Computed values

According to r2SCAN+rVV10, rhombohedral Tl(OH)F2 (R3m) has a crystallographic density D_x of 6.55 g cm⁻³, a decomposition energy ΔE_d (compound minus competing phases) of 145 meV atom⁻¹ and an atomization energy per atom of 3.31 eV atom⁻¹. According to r2SCAN meta-GGA, trigonal Ti3Ga2B4 (P-3m1) has a crystallographic density D_x of 5.29 g cm⁻³, an atomization energy per atom of 5.74 eV atom⁻¹ and an electronic density of states at the Fermi level N(E_F) of 0.491 per eV per atom. At the r2SCAN meta-GGA level, orthorhombic Rh7Au5Be10 (Amm2) shows a crystallographic density D_x of 11.54 g cm⁻³, a decomposition energy ΔE_d (compound minus competing phases) of 40 meV atom⁻¹, an atomization energy per atom of 4.72 eV atom⁻¹ and an electronic density of states at the Fermi level N(E_F) of 0.27 per eV per atom. At the r2SCAN meta-GGA level, hexagonal Ti4Au4C3 (P-6m2) shows a crystallographic density D_x of 11.24 g cm⁻³, a decomposition energy ΔE_d (compound minus competing phases) of 20 meV atom⁻¹, an atomization energy per atom of 5.68 eV atom⁻¹ and an electronic density of states at the Fermi level N(E_F) of 0.35 per eV per atom.